4H-SiC (P63mc) with a substitutional B concentration of 1.0×10²¹/cm³ (2.08% of C lattice sites), charge-neutral periodic doping, quasicubic site bonded to 4 silicon atoms, cell fixed to the undoped r2SCAN lattice, dopant site symmetry 3m, no spin-orbit interaction by DFT (r2SCAN) (remark: the same calculation in HSE06 missed its lab check; another form is close in energy, and other methods may prefer it; the mass is rough, as the band is strongly mixed) → hole effective mass from the plasma frequency 1.42 m₀, unscreened plasma frequency 0.988 eV
2H-MoSe2 (P63/mmc) with V on 2% of the Mo sites (3.2×10²⁰ cm⁻³), bulk layered crystal, periodic array of neutral dopants, at the undoped r2SCAN+rVV10 lattice, no spin-orbit coupling by r2SCAN on r2SCAN+rVV10 geometries (remark: the same calculation in HSE06 missed its lab check) → hole effective mass from the plasma frequency 1.01 m₀, unscreened plasma frequency 0.665 eV
Si3Ge (P-4m2) with Ga on 2.08% of the Si sites (7.5×10²⁰ cm⁻³), ordered alloy, periodic array of neutral dopants, site beside 2 Si and 2 Ge, at the undoped r2SCAN lattice, site symmetry mm2, no spin-orbit coupling by HSE06 on r2SCAN geometries (remark: this method missed its lab check; another form is close in energy, and other methods may prefer it) → hole effective mass from the plasma frequency 0.345 m₀, unscreened plasma frequency 1.73 eV
1.5×10²¹ cm⁻³ In-doped Si$_3$Ge (P-4m2 host, Si-site dopant fraction 4.17%), ordered alloy, periodic array of neutral dopants, site beside 2 Si and 2 Ge, at the undoped r2SCAN lattice, site symmetry mm2, no spin-orbit coupling by DFT (r2SCAN) (remark: the same calculation in HSE06 missed its lab check; another form is close in energy, and other methods may prefer it; the mass is rough, as the band is strongly mixed) → hole effective mass from the plasma frequency 0.379 m₀, unscreened plasma frequency 2.34 eV
F-43m SiGe host with aluminum incorporated at 3.7% of the germanium lattice positions (8.7×10²⁰ cm⁻³), ordered alloy, periodic dopants in charge state q = 0, undoped lattice parameters from r2SCAN, w/o SOC by DFT (r2SCAN) (remark: the same calculation in HSE06 missed its lab check) → hole effective mass from the plasma frequency 0.332 m₀, unscreened plasma frequency 1.90 eV
F-43m SiGe host with indium incorporated at 3.12% of the germanium lattice positions (7.3×10²⁰ cm⁻³), ordered alloy, periodic dopants in charge state q = 0, undoped lattice parameters from r2SCAN, w/o SOC by HSE06 on r2SCAN geometries (remark: this method missed its lab check) → hole effective mass from the plasma frequency 0.326 m₀, unscreened plasma frequency 1.76 eV
boron-doped Si$_3$Ge (P-4m2) containing 7.5×10²⁰ cm⁻³ of substitutional B_Ge (6.25% of that sublattice), ordered alloy, periodic dopants in charge state q = 0, undoped lattice parameters from r2SCAN, w/o SOC by HSE06 on r2SCAN geometries (remark: this method missed its lab check) → hole effective mass from the plasma frequency 0.346 m₀, unscreened plasma frequency 1.73 eV
2H-WS$_2$ (P63/mmc) substitutionally doped with tantalum to 7.7×10²⁰ cm⁻³ (4.17% of the tungsten sites), layered bulk crystal, periodic neutral dopants, pristine r2SCAN+rVV10 cell, no SOC by TASK on r2SCAN+rVV10 geometries (remark: the same calculation in HSE06 missed its lab check) → hole effective mass from the plasma frequency 0.776 m₀, unscreened plasma frequency 1.17 eV
F-43m SiGe host with boron incorporated at 0.926% of the germanium lattice positions (2.2×10²⁰ cm⁻³), ordered alloy, periodic dopants in charge state q = 0, undoped lattice parameters from r2SCAN, w/o SOC by DFT (r2SCAN) (remark: the same calculation in HSE06 missed its lab check) → hole effective mass from the plasma frequency 0.290 m₀, unscreened plasma frequency 1.02 eV
2H-WSe$_2$ (P63/mmc) substitutionally doped with tantalum to 6.7×10²⁰ cm⁻³ (4.17% of the tungsten sites), layered bulk crystal, periodic neutral dopants, pristine r2SCAN+rVV10 cell, no SOC by HSE06 on r2SCAN+rVV10 geometries (remark: this method missed its lab check; the sampled k-points may miss some valleys) → hole effective mass from the plasma frequency 0.788 m₀, unscreened plasma frequency 1.08 eV
2H-WS$_2$ (P63/mmc) substitutionally doped with arsenic to 7.7×10²⁰ cm⁻³ (2.08% of the sulfur sites), layered bulk crystal, periodic neutral dopants, pristine r2SCAN+rVV10 cell, no SOC by LAK on r2SCAN+rVV10 geometries (remark: the same calculation in HSE06 missed its lab check) → hole effective mass from the plasma frequency 0.799 m₀, unscreened plasma frequency 1.15 eV
2H-WS$_2$ (P63/mmc) substitutionally doped with vanadium to 3.7×10²⁰ cm⁻³ (2% of the tungsten sites), layered bulk crystal, periodic neutral dopants, pristine r2SCAN+rVV10 cell, no SOC by TASK on r2SCAN+rVV10 geometries (remark: the same calculation in HSE06 missed its lab check) → hole effective mass from the plasma frequency 0.701 m₀, unscreened plasma frequency 0.850 eV
Nb-doped 2H-MoTe$_2$ (P63/mmc, 12.5% of Mo sites substituted, 1.6×10²¹ cm⁻³), layered bulk crystal, periodic neutral dopants, pristine r2SCAN+rVV10 cell, no SOC by LAK on r2SCAN+rVV10 geometries (remark: the same calculation in HSE06 missed its lab check; the band is ill-defined at some k-points; the sampled k-points may miss some valleys) → hole effective mass from the plasma frequency 1.52 m₀, unscreened plasma frequency 1.21 eV
4H-SiC (P63mc) with a substitutional Ga concentration of 1.0×10²¹/cm³ (2.08% of Si lattice sites), periodic supercell, dopant charge state q = 0, h site next to 4 C, undoped r2SCAN cell parameters, site point group 3m, SOC not included by DFT (r2SCAN) (remark: the same calculation in HSE06 missed its lab check; another form is close in energy, and other methods may prefer it) → hole effective mass from the plasma frequency 1.21 m₀, unscreened plasma frequency 1.07 eV
SiGe (F-43m) with 6.25% of the Ge atoms replaced by In (1.5×10²¹ cm⁻³), ordered alloy, periodic dopants in charge state q = 0, undoped lattice parameters from r2SCAN, w/o SOC by TASK on r2SCAN geometries (remark: the same calculation in HSE06 missed its lab check) → hole effective mass from the plasma frequency 0.327 m₀, unscreened plasma frequency 2.49 eV
3C-SiC (space group F-43m) doped with 3.0×10²¹ cm⁻³ Ga occupying 6.25% of the Si sites, neutral dopants on a regular lattice, r2SCAN cell of the dopant-free crystal, SOC off by TASK on r2SCAN geometries (remark: the same calculation in HSE06 missed its lab check) → hole effective mass from the plasma frequency 0.723 m₀, unscreened plasma frequency 2.40 eV
2H-WS$_2$ (P63/mmc) substitutionally doped with tantalum to 5.7×10²⁰ cm⁻³ (3.12% of the tungsten sites), layered bulk crystal, periodic neutral dopants, pristine r2SCAN+rVV10 cell, no SOC by HSE06 on r2SCAN+rVV10 geometries (remark: this method missed its lab check) → hole effective mass from the plasma frequency 0.702 m₀, unscreened plasma frequency 1.06 eV
2H-MoSe$_2$ (P63/mmc) substitutionally doped with phosphorus to 6.7×10²⁰ cm⁻³ (2.08% of the selenium sites), layered bulk crystal, periodic neutral dopants, pristine r2SCAN+rVV10 cell, no SOC by LAK on r2SCAN+rVV10 geometries (remark: the same calculation in HSE06 missed its lab check; the sampled k-points may miss some valleys) → hole effective mass from the plasma frequency 1.03 m₀, unscreened plasma frequency 0.948 eV
SiGe (F-43m) with 6.25% of the Ge atoms replaced by Ga (1.5×10²¹ cm⁻³), ordered alloy, periodic dopants in charge state q = 0, undoped lattice parameters from r2SCAN, w/o SOC by LAK on r2SCAN geometries (remark: the same calculation in HSE06 missed its lab check) → hole effective mass from the plasma frequency 0.362 m₀, unscreened plasma frequency 2.36 eV
3C-SiC (space group F-43m) doped with 3.0×10²¹ cm⁻³ B occupying 6.25% of the Si sites, neutral dopants on a regular lattice, r2SCAN cell of the dopant-free crystal, SOC off by HSE06 on r2SCAN geometries (remark: this method missed its lab check) → hole effective mass from the plasma frequency 0.677 m₀, unscreened plasma frequency 2.48 eV
heavily doped Si (Fd-3m) with Ga substituting for 0.463% of the host atoms (2.3×10²⁰ cm⁻³), neutral dopants on a regular lattice, r2SCAN cell of the dopant-free crystal, SOC off by LAK on r2SCAN geometries (remark: the same calculation in HSE06 missed its lab check) → hole effective mass from the plasma frequency 0.364 m₀, unscreened plasma frequency 0.932 eV
boron-doped Si$_3$Ge (P-4m2) containing 3.8×10²⁰ cm⁻³ of substitutional B_Ge (3.12% of that sublattice), ordered alloy, periodic dopants in charge state q = 0, undoped lattice parameters from r2SCAN, w/o SOC by HSE06 on r2SCAN geometries (remark: this method missed its lab check) → hole effective mass from the plasma frequency 0.330 m₀, unscreened plasma frequency 1.25 eV
indium-doped Si$_3$Ge (P-4m2) containing 7.5×10²⁰ cm⁻³ of substitutional In_Ge (6.25% of that sublattice), ordered alloy, periodic dopants in charge state q = 0, undoped lattice parameters from r2SCAN, w/o SOC by LAK on r2SCAN geometries (remark: the same calculation in HSE06 missed its lab check) → hole effective mass from the plasma frequency 0.372 m₀, unscreened plasma frequency 1.67 eV
F-43m SiGe host with indium incorporated at 3.7% of the germanium lattice positions (8.7×10²⁰ cm⁻³), ordered alloy, periodic dopants in charge state q = 0, undoped lattice parameters from r2SCAN, w/o SOC by HSE06 on r2SCAN geometries (remark: this method missed its lab check) → hole effective mass from the plasma frequency 0.330 m₀, unscreened plasma frequency 1.91 eV
2H-WSe$_2$ (P63/mmc) substitutionally doped with arsenic to 6.7×10²⁰ cm⁻³ (2.08% of the selenium sites), layered bulk crystal, periodic neutral dopants, pristine r2SCAN+rVV10 cell, no SOC by LAK on r2SCAN+rVV10 geometries (remark: the same calculation in HSE06 missed its lab check; the sampled k-points may miss some valleys) → hole effective mass from the plasma frequency 0.858 m₀, unscreened plasma frequency 1.04 eV